First-principles data

KHfAsSe (space group R3m, rhombohedral), elements: metals
functional: r2SCAN
energy cost of the most favourable interchange of two atoms of different species: 4.04 eV

BOI (space group Pnma, orthorhombic)
functional: rev-vdW-DF2
theoretical density: 3.65 g/cc
decomposition energy ΔE<sub>d</sub> (compound minus competing phases): 73 meV/atom

BeCo<sub>2</sub>O<sub>4</sub> (space group Pnma, orthorhombic)
functional: HSE06
net magnetic moment μ: 0.00 μB/atom

Ni<sub>2</sub>PdPt<sub>2</sub> (space group R-3m, rhombohedral)
functional: r2SCAN
maximum atomic magnetic moment μ<sub>max</sub>: 1.11 Bohr magnetons
magnetic polarization J: 0.00 T
unsigned degree of spin polarisation at E<sub>F</sub>: 0.00 %
energy advantage of parallel spin alignment over the best alternative arrangement: -20 meV per magnetic atom

Si<sub>33</sub>C<sub>31</sub> (space group Pm, monoclinic), (100) surface plane
functional: r2SCAN
γ<sub>surf</sub>: 2.16 J/m^2

Mo<sub>2</sub>Au<sub>2</sub>CO<sub>2</sub> (space group R-3m, rhombohedral)
functional: PBEsol
formation energy: -0.88 eV per atom

Ba<sub>12</sub>Zn<sub>11</sub>PdZr<sub>2</sub>S<sub>28</sub> (space group Fmm2, orthorhombic)
functional: HSEsol
atomic volume: 23.7 Å³ per atom

LaNb<sub>3</sub>O<sub>9</sub> (space group Pmma, orthorhombic), (101) surface plane
functional: PBEsol
γ<sub>surf</sub>: 1.05 J/m^2